First-principles data

## FeNiO2 (space group C2/m)
GGA-PBE results
largest spin moment on one atom: 3.344 μB

## monoclinic sodium carbonate, -1.5% (001) biaxial strain
GGA-PBEsol results
remark: doubtful
hole mass (harmonic mean over directions): 2.671 m_e

## Pb6SSe2Te3 (space group C2/m), (001) biaxial strain, ε∥ = +3.6%, ε⊥ = 0
GGA-PBEsol results
mean electron mass: 0.12 electron masses

## ZrSSe (space group P3m1)
PBE+D3(BJ) results
lowest optical phonon at the zone centre (negative if imaginary): 113.4 cm⁻¹

## WMoCrN3 (space group R32)
BLYP results
density of states within about 0.4 eV of the Fermi level: 0.592 states/eV per atom
spin polarisation near the Fermi level: 25.08 %
largest spin moment on one atom: 1.761 μB

## Au2Cu2In3Sn (space group Pmm2), +0.5% (001) biaxial strain
PW91 results
density of states within about 0.2 eV of the Fermi level: 0.337 states/eV per atom

## Sn5Ge2Si3 (space group R3m)
PBEsol+SOC results
remark: doubtful: it includes the strain energy of another functional's geometry
energy of formation: 0.12 eV per atom

## HfTiSi4 (space group Amm2), -2.4% (010) biaxial strain
GGA-PBE results
density of states within about 0.2 eV of the Fermi level: 0.256 states/eV per atom
energy relative to the unstrained cell: 14.32 meV/atom
mean in-plane stress, positive in tension: -6.196 GPa